DFT results

Calculations on a missing Si atom close to the SiO₂/Si(111) heterointerface (0.9 Å into the Si from interface 1, at a site bonded to 1 O + 3 Si) with TASK (remark: one site in one model; includes a wider rearrangement of the stack; the carrier is trapped on other atoms nearby; its rebonding leaves an atom further out short of a bond; a broken-symmetry spin state; the same calculation in HSE06 missed its lab check) yield a (0/-1) charge transition level above the Si VBM of 0.69 eV.
With hybrid DFT (HSE06), we obtain for interstitial Si near the interface of HfO2/SiO2 on Si(001) (2.2 Å into the amorphous SiO2 from interface 2, the first interface of SiO2 with HfO2, bonded to 4 O at charge +2, bonded to 2 O at charge 0) (remark: one site in one model; one charge is only metastable; includes a wider rearrangement of the stack; the defect moves or rebonds away from this site; not converged with the cell's size; its depth differs with its charge; this method missed its lab check) a (+2/+1) charge transition level above the Si VBM of 1.42 eV, an E_CBM(Si) − ε(+2/+1) of -0.29 eV, an E(+2/+1) − E_V, with E_V of amorphous SiO₂ of 5.08 eV, an energy from the +2/+1 transition level up to the amorphous SiO₂ CBM of 2.39 eV, an E(+2/+1) − E_V, with E_V of amorphous HfO₂ of 4.61 eV and an energy from the +2/+1 transition level up to the amorphous HfO₂ CBM of 0.94 eV.
Calculations on an interstitial F atom near the interface of a Si₄O₅N₂ layer on Si(001) (amorphous Si₄O₅N₂ layer, 0.6 Å away from interface 2, bonded to 1 silicon atom(s) when the charge is +1 and 1 when it is -1) with TASK (remark: one site in one model; includes a wider rearrangement of the stack; its rebonding leaves an atom further out short of a bond; the same calculation in HSE06 missed its lab check) yield a (+1/0) charge transition level above the Si VBM of 0.30 eV.
Calculations on a missing Si atom close to the HfO₂/Si(001) heterointerface (1.6 Å into the Si from interface 2, the lower (001) face of Si against HfO2, at a site bonded to 4 Si) with TASK (remark: one site in one model; a metastable level in HSE06; a nearby site is lower; a lower state of another sort isn't counted; the defect moves or rebonds away from this site; includes a wider rearrangement of the stack; not converged with the cell's size; the same calculation in HSE06 missed its lab check) yield a (+1/0) charge transition level above the Si VBM of 0.92 eV.